DFT results

| compound | space group | case | functional | remark | enthalpy of formation [eV atom⁻¹] | experiment |
|---|---|---|---|---|---|---|
| Cd4SiS6 | Cc | - | PBEsol | - | -0.66 | - |
| K2TaPO6 | Fm-3m | - | PBEsol | - | -2.28 | - |
| Sn2Cu3Pd3 | Pmm2 | - | PBE | - | -0.17 | - |
| ordered Sn0.3Ge0.4Si0.3 | R3m | - | r²SCAN+rVV10 | doubtful: it includes the strain energy of another functional's geometry | 0.12 | - |
| Nb2TaN3 | Amm2 | - | SevenNet-l3i5 (machine-learned potential) | - | -1.14 | - |
| InSb3SeTe5 | Pm | - | PBE+D3(BJ) | - | -0.18 | - |
| BiSb3S6 | R3m | - | SevenNet-l3i5+D3(BJ) (machine-learned potential) | - | -0.38 | - |
| GeBiSbTe4 | I-4m2 | - | PBEsol | - | -0.03 | - |
| MgMn2SbBi | P3m1 | - | LDA | - | 0.29 | - |
| Zr2SrBaO6 | Amm2 | initial space group Cm | SevenNet-l3i5 (machine-learned potential) | - | -3.21 | - |
| PdAgNaH4 | P4_2/mmc | - | PBE | - | -0.02 | - |
| Pb3S2Te | I4/mmm | - | PBE | doubtful: it includes the strain energy of another functional's geometry | -0.40 | - |
| Na2ScTe2F | Cmmm | - | PW91 | - | -1.55 | - |
| Ga7P4As3 | R3 | - | PBEsol | - | -0.37 | - |
| ZrHfSi2O8 | Pmmm | - | PBE | - | -2.70 | - |
| CuCo | Cmmm | - | PBEsol | - | 0.20 | - |
| Ni2CoMn | Pmmm | - | r2SCAN | doubtful: it includes the strain energy of another functional's geometry | -0.01 | - |
| TiSSe | - | sheet | PBEsol | doubtful: it includes the strain energy of another functional's geometry | -1.22 | - |
| Ga2Ni3Ho | P-62m | - | PBE | - | -0.56 | - |
| Ir4PtRuSi6 | I-42m | - | LDA | - | -0.34 | - |
| thortveitite (scandium pyrosilicate) | C2/m | - | r2SCAN | doubtful: it includes the strain energy of another functional's geometry | -3.47 | - |
| ReNbSe4 | P-6m2 | - | LDA | doubtful: it includes the strain energy of another functional's geometry | -0.52 | - |
| Be3HgS3Se | P3m1 | - | MACE-MPA-0 (machine-learned potential) | - | -0.66 | - |
| wurtzite aluminium arsenide | - | - | r2SCAN | - | -0.63 | AlAs (F-43m): formation enthalpy = -116.3 kJ/mol (298.15 K) |
| ordered Si3.5Ge0.5C3 | R3m | - | rev-vdW-DF2 | - | -0.10 | - |
| ordered Mg0.5Hg0.5Te5 | C2/m | - | SCAN | doubtful: it includes the strain energy of another functional's geometry | -0.05 | - |
| Nb2TaPO10 | Pm | - | optB86b-vdW | doubtful: it includes the strain energy of another functional's geometry | -2.56 | - |
| TlGeBrI2 | Cm | - | r2SCAN | doubtful: it includes the strain energy of another functional's geometry | -0.67 | - |
| Ta2ScRb2O8 | P4/mmm | - | MACE-MPA-0 (machine-learned potential) | - | -2.50 | - |
| Hf3VO8 | Immm | - | PBEsol | - | -3.27 | - |
| Au2LiSb2 | I4/mmm | - | PET-MAD-S 1.6 (machine-learned potential) | - | -0.05 | - |
| Cd3S2Se | I-4m2 | - | r²SCAN+D3(BJ) | doubtful: it includes the strain energy of another functional's geometry | -0.80 | - |